trigonal Ba3RuFe2Se9 (space group P-3m1, trigonal)
functional: PBEsol
calculated density: 6.286 g/cc
average nearest-neighbor distance: 2.644 angstrom
unit-cell parameter a: 6.917 angstrom
c-axis length: 8.515 angstrom
mean distance between the selenium site and the 2 closest atoms: 2.450 angstrom

rhombohedral GaAl4N2Sb3 (space group R3m, rhombohedral)
functional: r²SCAN
calculated density: 4.448 g/cc
average nearest-neighbor distance: 2.245 angstrom
unit-cell parameter a: 3.887 angstrom
c-axis length: 48.86 angstrom
mean distance between the antimony site and the 4 closest atoms: 2.582 angstrom

trigonal Pb3Zn3S4Te2 (space group P3m1, trigonal)
functional: r²SCAN
calculated density: 5.779 g/cc
average nearest-neighbor distance: 2.595 angstrom
unit-cell parameter a: 3.999 angstrom
c-axis length: 24.92 angstrom
mean distance between the lead site and the 4 closest atoms: 3.029 angstrom

rhombohedral Sc4PdPt3 (space group R-3m, rhombohedral)
functional: r²SCAN
calculated density: 10.16 g/cc
average nearest-neighbor distance: 2.838 angstrom
unit-cell parameter a: 4.652 angstrom
c-axis length: 22.81 angstrom
average distance from the Pt site to the atoms in its nearest-neighbour shell: 2.995 angstrom